HSE06 run on HfO2 (Pca21), Y on Hf's site, charge +1, spin 1, about C1 symmetry, nucleus: Hf with 7 O at 2.02 to 2.18 Å, 2.18 Å from the atom with the most spin (remark: a lower, rearranged state exists; the defect's images may have set the spin's place; the electron may be partly the host's own) finished: Voronoi atomic spin population ρ = -0.025 electrons, PAW-sphere s spin population of the atom = -0.001 electrons, p-projected spin magnetization within the atom's PAW sphere = -0.001 electrons, d-orbital spin population in the atom's PAW sphere = -0.024 electrons
HSE06 run on 4H-SiC (P63mc), interstitial Ag, 4H polytype, charge 0, spin 1/2, about Cs symmetry, nucleus: Si with 3 C at 1.79 to 1.96 Å, 1 Ag at 2.15 Å and 3 Si at 2.44 to 2.55 Å, with the most spin (remark: this charge is never the stable one) finished: Voronoi atomic spin population ρ = 0.332 electrons, PAW-sphere s spin population of the atom = 0.044 electrons, p-projected spin magnetization within the atom's PAW sphere = 0.131 electrons, d-orbital spin population in the atom's PAW sphere = 0.016 electrons